Computed values

PBEsol on r2SCAN+rVV10 geometries predicts that (001)-oriented polar orthorhombic Hf0.5Zr0.5O2 (space group Pca2_1) between short-circuited (110)-oriented molybdenum electrodes (8 cation planes thick, ordered alloy, bcc Mo strained to fit the film, abrupt single-domain model, polarization counted from cubic fluorite, with Ta in place of all the outermost cations and 1/2 O added for each outermost cation at its top interface) (remark: not checked against measurements; such voltages were far off in lab checks, mostly with the wrong sign) has a built-in voltage V_bi (top minus bottom electron barrier, D = 0) of 0.23 V.
PBEsol predicts that Hf at the coincidence interface of Mo(110) with TiN(001) (one solute atom per 0.84 nm², matched at 12:10 surface cells, rotated by 26.2°, TiN strained by -1.9% and -4.1%) (remark: the same calculation in r2SCAN missed its lab check; an idealized interface, with no sites tried inside the TiN; the fracture surfaces are metastable) has a Rice-Wang strengthening energy per solute atom (positive = strengthening, negative = embrittling), solute remaining on the TiN surface of 4.05 eV.